Computed values

Within HSE06 hybrid DFT, LiLa(CN2)2 (space group P21/m) is found to have a calculated least direct gap of 4.37 eV.